DFT results

With WC, we obtain for SnAuZnLi [F$\bar{4}$3m, #216] (at 6 gigapascals) a density of states within about 0.2 eV of the Fermi level of 0.221 states/eV per atom and a mean Fermi velocity of 10.77 10⁵ m/s.

With DFT-PBEsol, we obtain for TiZrH$_{2}$ [Pmmm, #47] (under biaxial strain of +2% in the (010) plane, other dimensions fixed) a density of states within about 0.2 eV of the Fermi level of 0.588 states/eV per atom, a mean Fermi velocity of 2.765 10⁵ m/s, an energy relative to the unstrained cell of 8.347 meV/atom and a mean in-plane stress, positive in tension of 5.656 GPa.

Calculations on HfTaSi$_{2}$ [Pmmn, #59] (lattice fixed to that of ZrHfSi$_{2}$) with revPBE yield a density of states within about 0.2 eV of the Fermi level of 0.461 states/eV per atom.

With DFT (LDA), we obtain for CuMnLaGe$_{2}$ [I$\bar{4}$m2, #119] a density of states within about 0.2 eV of the Fermi level of 0.489 states/eV per atom, a spin polarisation near the Fermi level of -31.57 % and a largest spin moment on one atom of 3.690 μB.

Calculations on Heusler InCo$_{2}$Fe [Fm$\bar{3}$m, #225] with DFT-r2SCAN (remark: doubtful) yield a density of states within about 0.2 eV of the Fermi level of 0.522 states/eV per atom and a spin polarisation near the Fermi level of -35.86 %.

With DFT-PBEsol, we obtain for TaBiPb$_{2}$O$_{6}$ [P4/mmm, #123] (at 6 gigapascals) a density of states within about 0.2 eV of the Fermi level of 0.204 states/eV per atom.

With GFN1-xTB (tight binding), we obtain for 1T-NbSe$_{2}$ (under biaxial strain of -3% in the (0001) plane, other dimensions fixed) a density of states within about 0.2 eV of the Fermi level of 1.105 states/eV per atom and a mean Fermi velocity of 2.447 10⁵ m/s.

Calculations on Al$_{2}$Ru$_{3}$Y [P6/mmm, #191] with revPBE yield a density of states within about 0.2 eV of the Fermi level of 1.182 states/eV per atom.

Calculations on TaOsMgZn [P4mm] (at 8 GPa) with DFT-PBEsol yield a density of states within about 0.2 eV of the Fermi level of 0.478 states/eV per atom and a mean Fermi velocity of 4.353 10⁵ m/s.

Calculations on Sn$_{2}$VSe$_{6}$ [P$\bar{3}$m1, #164] ([11$\bar{2}$0]–[0001] shear strain: +2.25%) with PBE+D3(BJ) yield a density of states within about 0.2 eV of the Fermi level of 0.366 states/eV per atom, a spin polarisation near the Fermi level of 69.00 %, a largest spin moment on one atom of 1.451 μB, an energy relative to the unstrained cell of 0.446 meV/atom and a shear stress of 0.269 GPa.

With WC, we obtain for SnNiIn$_{2}$ [P3m1, #156] (at 8 gigapascals) a density of states within about 0.2 eV of the Fermi level of 0.505 states/eV per atom.

With DFT-PBEsol, we obtain for WMoAgAl5 [P4/mmm] (+3.6% biaxial strain in the (100) plane) a density of states within about 0.2 eV of the Fermi level of 0.243 states/eV per atom.

With DFT-r2SCAN, we obtain for rock salt GeC [Fm$\bar{3}$m, #225] (-1.5% (001) biaxial strain) a density of states within about 0.2 eV of the Fermi level of 0.389 states/eV per atom, a mean Fermi velocity of 6.945 10⁵ m/s, an energy relative to the unstrained cell of 4.008 meV/atom and a mean in-plane stress, positive in tension of -4.860 GPa.

Calculations on CuEuP [P6$_{3}$/mmc, #194] (lattice fixed to that of BaCuP) with DFT (LDA) (remark: doubtful) yield a density of states within about 0.2 eV of the Fermi level of 1.116 states/eV per atom and a spin polarisation near the Fermi level of 82.15 %.

Calculations on NbTiC$_{2}$ [P4/mmm, #123] (at 3 gigapascals) with DFT (LDA) yield a density of states within about 0.2 eV of the Fermi level of 0.323 states/eV per atom and a mean Fermi velocity of 6.206 10⁵ m/s.

Calculations on CdPb3Te4 [Pm-3m] with DFT-r2SCAN (remark: doubtful: the k-mesh, or the interpolation on it, may be too coarse) yield a density of states within about 0.2 eV of the Fermi level of 0.056 states/eV per atom.

With LAK, we obtain for Ag [Fm-3m] (at 6 GPa) a density of states within about 0.2 eV of the Fermi level of 0.264 states/eV per atom, a mean Fermi velocity of 14.59 10⁵ m/s, a Drude plasma energy (mean over directions) of 9.213 eV and a resistivity times mean free path, ρλ (mean over directions) of 8.709 10⁻¹⁶ Ω m². As measured, Ag (Fm-3m) at ambient pressure has a plasma energy of 9 eV (approximate, Drude plasma energy).

Calculations on IrO$_{2}$ [P4$_{2}$/mnm, #136] (under uniaxial strain of -3% in the [110] direction) with DFT-r2SCAN yield a density of states within about 0.2 eV of the Fermi level of 0.460 states/eV per atom, an energy relative to the unstrained cell of 15.51 meV/atom and a uniaxial stress, positive in tension of -15.97 GPa.

Calculations on SnPdAu$_{2}$ [Fm$\bar{3}$m, #225] with DFT-r2SCAN yield a density of states within about 0.2 eV of the Fermi level of 0.429 states/eV per atom and a mean Fermi velocity of 8.082 10⁵ m/s.

Calculations on CsCl-type AlSc with DFT-PBEsol yield a density of states within about 0.2 eV of the Fermi level of 0.399 states/eV per atom and a mean Fermi velocity of 4.537 10⁵ m/s.

With DFT-r2SCAN, we obtain for Ag$_{6}$RhIr [P$\bar{6}$m2, #187] a density of states within about 0.2 eV of the Fermi level of 0.776 states/eV per atom.

Calculations on TaP [P-6m2] with LDA (VWN) yield a density of states within about 0.2 eV of the Fermi level of 0.157 states/eV per atom and a mean Fermi velocity of 3.639 10⁵ m/s.

With DFT-PBE, we obtain for Nb$_{2}$MoN$_{3}$ [P$\bar{3}$m1, #164] a density of states within about 0.2 eV of the Fermi level of 0.558 states/eV per atom.

Calculations on AlRh$_{4}$Zr$_{2}$Sb [R$\bar{3}$m, #166] with DFT-r2SCAN yield a density of states within about 0.2 eV of the Fermi level of 0.379 states/eV per atom.